BLYP predicts that ThVB4 in Cmmm (remark: doubtful: it includes the strain energy of another functional's geometry) has a heat of formation of -0.6 eV atom⁻¹.
PET-OMAD-S (machine-learned potential) predicts that K3BrI2 in P4/mmm has a heat of formation of -1.6 eV atom⁻¹.
DFT (PBEsol) predicts that ScNbO4 (scandium niobate) in P-4m2 has a heat of formation of -3.0 eV atom⁻¹.
DFT (PBEsol) gives KScZr2O6 in Amm2 a heat of formation of -3.1 eV atom⁻¹.
DFT (PBE) predicts that In5ScN6 in Pmm2 has a heat of formation of -0.2 eV atom⁻¹.
rev-vdW-DF2 gives Ge2SSe in R-3m a heat of formation of -0.3 eV atom⁻¹.
r2SCAN meta-GGA predicts that Ir2Si in P63/mmc has a heat of formation of -0.3 eV atom⁻¹.
SCAN predicts that Pb3CGe2 in Cm (remark: doubtful: it includes the strain energy of another functional's geometry) has a heat of formation of 0.7 eV atom⁻¹.
DFT-LDA gives In3NPAs in P3m1 a heat of formation of 0.0 eV atom⁻¹.
DFT (PBE) gives CsLiNb2O6 in R32 (remark: doubtful: it includes the strain energy of another functional's geometry) a heat of formation of -2.2 eV atom⁻¹.
DFT-LDA predicts that NaLaTi2O6 (sodium lanthanum titanate) in Amm2 (remark: doubtful: it includes the strain energy of another functional's geometry) has a heat of formation of -3.4 eV atom⁻¹.
PET-OMat-S+D3(BJ) (machine-learned potential) gives Sn3Ge3N8 in Imm2 a heat of formation of 0.0 eV atom⁻¹.